DFT results

Formula  Space group  Method  Result
ordered AgCl₀.₅I₀.₂₅Br₀.₂₅  I-4, no. 82  PBEsol  density 5.226 g/cm3; mean NN distance 2.600 Å; a-axis length 6.069 Å; length of lattice vector c 12.24 Å; average distance d_avg from Br to the 4 nearest atoms 2.669 Å; average distance d_avg from I to the 4 nearest atoms 2.754 Å
Nb-Pb compound NbPb₂  Fddd, no. 70  r²SCAN  density 11.54 g/cm3; mean NN distance 2.959 Å; a-axis length 5.859 Å; cell parameter along the b axis 10.07 Å; length of lattice vector c 19.80 Å; average distance d_avg from Pb to the 15 nearest atoms 3.468 Å